Compound  Symmetry  Functional  Remark  Relative energy E_rel (reference: Cmmm structure) [meV/atom]
WMo  Fd3̄m, No. 227  TPSS  doubtful: it includes the strain energy of another functional's geometry  -3.65